Simulation summary

We ran HSE06 on Cd5Hg3S8 in P3m1 and found that its lowest optical phonon at the zone centre (negative if imaginary) is 17.32 cm⁻¹. We ran HSEsol on Zn4CdSSe4 in I-4m2, no. 119 and found that its theoretical smallest direct gap is 2.070 eV. We ran rVV10 on SnSc4Se7 in P-3m1 and found that its elastic constant C13 is 18.09 GPa, its elastic constant C33 is 52.46 GPa, its elastic constant C44 is 11.44 GPa and its Poisson's ratio (Hill average) is 0.281. We ran PET-OMAD-S (machine-learned potential) on InAgTe2 in R-3m, no. 166 and found that its shear modulus (Hill average) is 20.31 GPa, its Young's modulus (Hill average) is 54.29 GPa, its elastic constant C11 is 81.74 GPa, its elastic constant C12 is 38.04 GPa, its elastic constant C13 is 47.13 GPa and its elastic constant C33 is 69.78 GPa. We ran PBEsol on Zn3HfMg2 in P4/mmm, no. 123 (remark: without LO-TO splitting) and found that its highest zone-center phonon frequency is 238 cm⁻¹. We ran PBEsol on Mg3PbSeTe3 in P3m1, no. 156 and found that its volume is 34.0 Å³ per atom. When SnGe5S2Te4 in Cm, no. 8 (uniaxial strain ε = -1% along [100]) is calculated with HSE06, the volume is 26.1 Å³ per atom. We ran r²SCAN on Ir4Fe in R-3m, no. 166 and found that its density is 19.75 g/cm³, its mean distance to the nearest neighbour is 2.651 Å, its lattice constant a is 2.707 Å, its lattice constant c is 32.76 Å and its mean distance from the Fe site to its 12 nearest neighbours is 2.663 Å.